Calculated properties

Fe–Co–P glass (69 at.% Fe, 7 at.% Co and 24 at.% P) / r2SCAN (remark: a learned potential made the glass) / ρ: 7.10 g/cm^3
amorphous SiZnTiO$_{x}$ (Si:Zn:Ti = 64:24:12) / r²SCAN+rVV10 (remark: a learned potential made the glass) / ρ: 2.853 g/cm^3 / Young modulus: 62.706 GPa / average cation coordination number: 4.083 / mean bond length: 1.740 Å / formation energy: -2.742 eV per atom
amorphous SiTaO$_{x}$ (Si:Ta = 56:44) / a learned potential / ρ: 4.252 g/cm^3 / number density (ρ$_{N}$): 63.019 atoms/nm³ / average cation coordination number: 4.528
Co–Nb–Al glass (81 at.% Co, 14 at.% Nb and 5 at.% Al) / r2SCAN (remark: a learned potential made the glass) / ρ: 8.56 g/cm^3
amorphous TaGaO$_{x}$ (Ta:Ga = 58:42) / r²SCAN+rVV10 (remark: a learned potential made the glass) / ρ: 6.711 g/cm^3 / Young modulus: 94.414 GPa / average cation coordination number: 5.182 / mean bond length: 1.937 Å / formation energy: -2.647 eV per atom
amorphous Ge–Se–S (31 at.% Ge, 57 at.% Se and 12 at.% S) / r²SCAN+rVV10 (remark: a learned potential made the glass) / ρ: 3.89 g/cm^3
Fe–Ni–B glass (70 at.% Fe, 5 at.% Ni and 25 at.% B) / r2SCAN (remark: a learned potential made the glass) / ρ: 7.32 g/cm^3
amorphous Nb51Ta17Ti12Te20 oxide / r²SCAN+rVV10 (remark: a learned potential made the glass) / ρ: 5.118 g/cm^3 / Young modulus: 75.283 GPa / average cation coordination number: 5.328 / mean bond length: 1.954 Å / formation energy: -2.606 eV per atom
amorphous Si-Al-O-N (cation ratio Si:Al = 80:20, N/(N+O) = 0.1) / a learned potential / ρ: 2.374 g/cm^3 / number density (ρ$_{N}$): 71.156 atoms/nm³ / average cation coordination number: 4.017
amorphous Zr64Cu36 / r2SCAN (remark: a learned potential made the glass) / ρ: 7.09 g/cm^3
amorphous Co65Fe22Nb13 / r2SCAN (remark: a learned potential made the glass; some cells are partly ordered) / ρ: 8.63 g/cm^3
amorphous Al50Ti50 oxide / r²SCAN+rVV10 (remark: a learned potential made the glass) / ρ: 3.68 g/cm^3
amorphous TiHfLaO$_{x}$ (Ti:Hf:La = 50:25:25) / r²SCAN+rVV10 (remark: a learned potential made the glass) / ρ: 5.95 g/cm^3
amorphous silicon titanium aluminum oxide (Ti/(Si+Ti+Al) = 0.07, Al/(Si+Ti+Al) = 0.05) / r²SCAN+rVV10 (remark: a learned potential made the glass) / ρ: 2.320 g/cm^3 / Young modulus: 67.219 GPa / average cation coordination number: 4.034 / mean bond length: 1.640 Å / formation energy: -2.986 eV per atom
amorphous BSiO$_{x}$ (B:Si = 55:45) / r²SCAN+rVV10 (remark: a learned potential made the glass) / ρ: 2.035 g/cm^3 / Young modulus: 37.180 GPa / average cation coordination number: 3.459 / mean bond length: 1.498 Å / formation energy: -2.738 eV per atom
amorphous Ge–Sb–Se (13 at.% Ge, 49 at.% Sb and 38 at.% Se) / r²SCAN+rVV10 (remark: a learned potential made the glass) / ρ: 5.433 g/cm^3 / Young modulus: 27.160 GPa / mean number of nearest neighbours: 2.847 / mean bond length: 2.682 Å / formation energy: -0.055 eV per atom